{"formula": "amorphous SiCN:H with a hydrogen content of 39 at.% (simulation cell Si36N22C28H54)", "case": "reaction Si-CH3 + H2 → Si-H + CH4 of one molecule with one Si-CH3 bond, one representative reaction site, r(Si–C) = 1.87 Å, first shell of attacked Si: 1 H + 3 C, of leaving C: 3 H + 1 Si, at 105°, 113° and 114° from the C–Si bond", "xc": "PBE0-D3(BJ) on r2SCAN+rVV10 geometries", "remark": "not checked against measurements; the glass is a bond-switching model", "energy of the pre-reaction complex relative to the gas-phase molecule and the bare glass [eV]": -0.16}
{"formula": "phosphosilicate glass (P/Si molar ratio 0.125, simulated as Si32P4O74)", "case": "reaction P=O + HF → P(F)-OH of one molecule with one P=O bond, one reacting P=O bond (1.45 Å, chosen for a low TS), attacked P center bonded to 4 O in all, the bond's O to 1 P", "xc": "r2SCAN+rVV10", "remark": "not checked against measurements; the glass is a bond-switching model", "energy of the pre-reaction complex relative to the gas-phase molecule and the bare glass [eV]": -0.67}
{"formula": "borophosphosilicate glass (BPSG) with 3 B and 2 P atoms per 14 Si atoms (Si28B6P4O75 cell)", "case": "reaction P=O + HF → P(F)-OH of one molecule with one P=O bond, at one 1.45 Å bond picked as typical, with the attacked P bonded to O at 1.45, O at 1.57, O at 1.57 and O at 1.58 Å, and the double bond's O to P at 1.45 Å, the 2nd of 2 such", "xc": "PBE0-D3(BJ) on r2SCAN+rVV10 geometries", "remark": "not checked against measurements; the glass is a bond-switching model", "energy of the pre-reaction complex relative to the gas-phase molecule and the bare glass [eV]": -0.78}
{"formula": "amorphous Si40C44H60 (SiC:H, [H] = 42 at.%)", "case": "reaction Si-Si + HCl → Si-Cl + H-Si of one molecule with one Si-Si bond, one typical scissile bond of 2.4 Å, first coordination shell of the attacked Si: 1 H, 1 C, 2 Si, of the leaving Si: 3 C, 1 Si at 89°, 111° and 119° from the bond", "xc": "rev-vdW-DF2 on r2SCAN+rVV10 geometries", "remark": "not checked against measurements; the glass is a bond-switching model", "energy of the pre-reaction complex relative to the gas-phase molecule and the bare glass [eV]": -0.18}
{"formula": "amorphous SiOC (9 at.% C, no H, modeled as Si42C10O64)", "case": "reaction Si-C + H2 → Si-H + H-C of one molecule with one Si-C bond, at one 2.05 Å Si–C bond selected for a low transition-state energy, attacked Si coordinated by 2 O and 2 C, leaving C by 4 Si at 100°, 101° and 113° to that bond", "xc": "r2SCAN+rVV10", "remark": "not checked against measurements; the glass is a bond-switching model", "energy of the pre-reaction complex relative to the gas-phase molecule and the bare glass [eV]": -0.11}
{"formula": "OSG network (SiCOH) of composition Si27C18O45H54 with 1.5 silicon atoms per CH3 group", "case": "reaction Si-CH3 + HF → Si-F + CH4 of one molecule with one Si-CH3 bond, scission of a representative 1.83 Å bond, with 3 O and 1 C around the attacked silicon and 3 H and 1 Si around the leaving carbon, whose other bonds lie 110°, 110° and 113° from it", "xc": "r2SCAN on r2SCAN+rVV10 geometries", "remark": "not checked against measurements; the glass is a bond-switching model", "energy of the pre-reaction complex relative to the gas-phase molecule and the bare glass [eV]": -0.39}
{"formula": "SiO2 in the amorphous state", "case": "reaction Si-O + CH3OH → Si-OCH3 + H-O of one molecule with one Si-O bond, one bond chosen as representative, 1.61 Å long, coordination 4 O at the attacked Si and 2 Si at the leaving O, angle at that O 158°", "xc": "rev-vdW-DF2 on r2SCAN+rVV10 geometries", "remark": "not checked against measurements; a learned potential made the glass", "energy of the pre-reaction complex relative to the gas-phase molecule and the bare glass [eV]": -0.18}
{"formula": "Si2N2O in the amorphous state", "case": "reaction Si-N + H2 → Si-H + H-N of one molecule with one Si-N bond, one representative 1.73 Å bond, attacked Si coordinated by 1 O and 3 N, leaving N by 3 Si at 86° and 119° to that bond", "xc": "PBE0-D3(BJ) on r2SCAN+rVV10 geometries", "remark": "not checked against measurements; a learned potential made the glass", "energy of the pre-reaction complex relative to the gas-phase molecule and the bare glass [eV]": 0.78}
{"formula": "organosilicate glass (SiCOH) with one methyl group to three Si (modelled as Si30C10O55H30)", "case": "reaction Si-O + H2 → Si-H + H-O of one molecule with one Si-O bond, at one 1.61 Å bond picked as typical, with the attacked Si bonded to 4 O, and the leaving O to 2 Si at an angle of 132° to the bond", "xc": "r2SCAN+rVV10", "remark": "not checked against measurements; the glass is a bond-switching model", "energy of the pre-reaction complex relative to the gas-phase molecule and the bare glass [eV]": -0.09}
{"formula": "amorphous SiBCN with 8% H (modelled as Si28B24N54C8H10)", "case": "reaction B-N + H2 → B-H + H-N of one molecule with one B-N bond, at one 1.4 Å bond picked as typical, with the attacked B bonded to 2 N and 1 C, and the leaving N to 1 H, 1 B and 1 Si at angles of 120° and 123° to the bond", "xc": "r2SCAN on r2SCAN+rVV10 geometries", "remark": "not checked against measurements; the glass is a bond-switching model; this glass's gap and easiest reactions may be those of defects", "energy of the pre-reaction complex relative to the gas-phase molecule and the bare glass [eV]": -0.03}